formula, symmetry, case, theory, remark, result
"In-Ga-Zn oxide (amorphous, 3:1:1 metal atomic ratio)", -, "O atom (bonded to 2 In and 1 Ga; 2.73 Å from the defect) at an O vacancy with one H 2.7 Å away (charge -1; as H on metal; the missing O was bonded to 4 In; the metals nearest to the vacant site are In at 1.9 Å, In at 2.3 Å, In at 2.6 Å, In at 2.7 Å and In at 2.8 Å)", r2SCAN, "such values missed their lab check; a learned potential made the glass; it may ionize in a larger cell; metals trap two of the electrons, and in HSE06 such forms are almost never as stable as charge +1", ¹⁷O C_Q 5.59 MHz; electric-field-gradient (EFG) asymmetry η 0.15
"In-Ga-Zn oxide (amorphous, 4:1:1 metal atomic ratio)", -, "O atom (bonded to 1 In, 1 Ga and 1 Zn; 3.33 Å from the defect) at an O vacancy holding one H (charge -1; as H on metal; the missing O was bonded to 2 In, 1 Ga and 1 Zn; nearest metals Zn at 2.0 Å, In at 2.2 Å, In at 2.3 Å, Ga at 2.5 Å and Ga at 3.3 Å)", LAK on r2SCAN geometries, "such values missed their lab check; a learned potential made the glass; it may ionize in a larger cell; metals trap two of the electrons, and in HSE06 such forms are almost never as stable as charge +1", ¹⁷O C_Q 4.83 MHz
"In-Ga-Zn oxide (amorphous, 1:2:1 metal atomic ratio)", -, "O atom (bonded to 1 In, 1 Ga and 1 Zn; 2.85 Å from the defect) at an O vacancy holding two H (charge +2; as one H on metal and a hydroxyl; the missing O was bonded to 2 In, 1 Ga and 1 Zn; nearest metals Zn at 2.0 Å, In at 2.2 Å, In at 2.3 Å, Ga at 2.5 Å and In at 3.4 Å)", r2SCAN, "not checked against measurements; a learned potential made the glass; without the cell's charged background, about 0.2 eV higher per unit of positive charge; with the core hole its sign may differ", "ΔEB(O 1s, initial state) with respect to the pristine-film O average -0.16 eV; O 1s binding energy shift in the initial-state approximation, relative to the same atom without the defect 0.30 eV"
bimolecular surface step Co(tmeda)(C2H5)Cl* + H* → Co(tmeda)Cl* + C2H6* on Co(0001), -, tmeda: tetramethylethylenediamine, harmonic transition-state theory on optB88-vdW//rev-vdW-DF2, "the same calculation in rev-vdW-DF2 missed its lab check on barriers; a pose with a barely broken bond is lower; the barrier may be far too high, as the path may not begin at the reactant's lowest pose; further bonds break past the saddle", "log10 of the reverse rate constant in s⁻¹ at 300 °C, per site at unit coverages -6.9"
polar orthorhombic (Pca21) Hf0.5Zr0.5O2 with N on 1.56% of the anion sites and F on 1.56% of the anion sites, -, "stress-free, one quasi-random Hf16Zr16O62NF cell, lowest unconstrained path found for polarization reversal in 32 formula units", LDA, not checked against measurements, energy barrier for polarization reversal 54.7 meV per formula unit
IrSi, Pnma, "Ta on the Ir site, chemical potentials bounded by the elemental phases or spontaneous vacancy formation, competing compounds not considered", RPBE on r2SCAN geometries, not checked against measurements, heat of solution of bulk tantalum at the Ir-rich limit 0.73 eV; heat of solution of bulk tantalum at the Si-rich limit -0.59 eV
two-step thermal ALD of Ru on Ru(10-15) with a (DMPD)(EtCp)Ru half-cycle followed by the HCOOH half-cycle, -, "doses: 10 Pa for 2 s then 100 Pa for 10 s, with 5 s purges, dmpd: 2,4-dimethylpentadienyl", a mean-field microkinetic model on r2SCAN+rVV10//rev-vdW-DF2 (worse than guessing on published processes), "this model missed its lab check; every site acts as a step edge in the model; the precursor already loosens a ligand as it lands; the model has no sink for the precursor's carbon, so any that stays limits growth", onset temperature of the ALD window in a scan from 50 to 400 °C 375 °C
m-HfO2, -, "F–Lu defect pair (F(O)–Lu(Hf)), 3-coordinate O site, mean O–Hf bond length 2.08 Å, spin-only moments 0 μB (charge 0) and 1 μB (charge -1)", DD-r2SCAN, depends on the cell's size; the host also self-traps holes; such values missed their lab check, "Eem^vert (h⁺ capture, initial q = -1) 5.04 eV"
gaseous Co(CO)2(NO), -, name: dicarbonyl(nitrosyl)cobalt, ωB97M-V//ωB97X-D3(BJ), spin-contaminated, "weight of Co-centered 3d orbitals in the vertical-ionization hole orbital 54 %; weight of N-centered 2p orbitals in the vertical-ionization hole orbital 19 %; weight of O-centered 2p orbitals in the vertical-ionization hole orbital 16 %; weight of C-centered 2p orbitals in the vertical-ionization hole orbital 6 %; r_rms (ionized orbital, vertical ionization) 1.5 Å"
"thermal ALD of Rh on Rh(111) from RhF6, then Zn(C2H5)2", -, "doses: 10 Pa for 2 s then 100 Pa for 10 s, with 5 s purges", a mean-field microkinetic model on rev-vdW-DF2 (worse than guessing on published processes), "this model missed its lab check; no growth of Rh, with solid C favoured; that may be false, as this functional puts deposition too far uphill", net areal density of Rh atoms added per cycle at 200 °C 0.00 atoms/nm²
ligand redistribution HfH(CH3O)3(g) + AlH3(g) → HfH2(CH3O)2(g) + AlH2(CH3O)(g), -, -, transition-state theory with Eckart tunneling on PW6B95-D3(BJ)//ωB97X-D3(BJ), "not checked against measurements; in ωB97M-V at 300 °C it's limited by the products' separation, so only an upper bound; overstated, as the saddle lies below the reactants; the pair may be trapped as a complex", decadic logarithm of the reaction rate constant in cm³ per molecule per second at 100 °C in the high-pressure limit -14.4; decadic logarithm of the reaction rate constant in cm³ per molecule per second at 200 °C in the high-pressure limit -12.8; decadic logarithm of the reaction rate constant in cm³ per molecule per second at 300 °C in the high-pressure limit -11.7; decadic logarithm of the reaction rate constant in cm³ per molecule per second at 400 °C in the high-pressure limit -11.0
2H-AlN, -, "Ga–vacancy defect pair (Ga(Al)–V(Al)), charge 0, spin 3/2, about Cs symmetry, nucleus: Al with 4 N at 1.86 to 1.89 Å, 1.86 Å from the atom with the most spin, mean of 2 alike, the higher in isotropic coupling's size of 2 such", DD-PBE0 on HSE06 geometries, the isotropic part lacks core polarization, a_iso(²⁷Al) -8.53 MHz; b(²⁷Al) = (A∥ − A_iso)/2 0.39 MHz
theta-Al2O3, C2/m, "Si–H defect pair (Si(Al)–H(i)), charge +1, spin 1/2, on the Al site with 4 O at a mean 1.77 Å, about C1 symmetry, nucleus: O with 1 H at 1.41 Å and 3 Al at 1.80 to 1.94 Å, 1.41 Å from the atom with the most spin", HSE06, this charge is never the stable one, smallest-magnitude principal value of the ¹⁷O hyperfine tensor -116 MHz; ¹⁷O principal hyperfine coupling constant (middle by magnitude) -116 MHz; ¹⁷O A-tensor eigenvalue of largest magnitude -214 MHz; core-polarization contribution to the ¹⁷O isotropic hyperfine coupling constant 25.7 MHz
"thermal ALD of RuAl on Al-terminated RuAl(100) from Ru(C6H6)(chd), then Al(CH3)3, then H2", -, "doses: 10 Pa for 2 s then 100 Pa for 10 s then 100 Pa for 10 s, with 5 s purges, chd: 1,3-cyclohexadiene", a mean-field microkinetic model on optB88-vdW//rev-vdW-DF2 (worse than guessing on published processes), "this model missed its lab check; growth from the precursor alone may be false; the model has no sink for the precursor's carbon, so any that stays limits growth; the cycles deposit an excess of the co-reactant's metal, with solid C favoured; the co-reactant alone keeps depositing its own metal", net areal density of Ru atoms added per cycle at 400 °C 0.0051 atoms/nm²
"In(acac)3 adsorbed on hydroxylated bixbyite In2O3(111), with 3.4 bridging OH per nm²", -, "molecular adsorption, coverage 0.56 nm⁻²", r2SCAN+rVV10 in VASP, "not checked against measurements; partly dissociated, with a bond stretched by over 18%; a bond of the surface opens", "adsorption energy, negative when adsorption is favourable -2.47 eV"
Zn_6 cluster on α-cristobalite SiO2(101) with 4.9 single silanols per nm², -, "best structure from the search, no reaction with the substrate", rev-vdW-DF2, "the same calculation in r2SCAN+rVV10 missed its lab check; a larger cell may hold a lower, longer shape", E_(N−1) + E1 − EN (adsorbed clusters and isolated adatom) 0.23 eV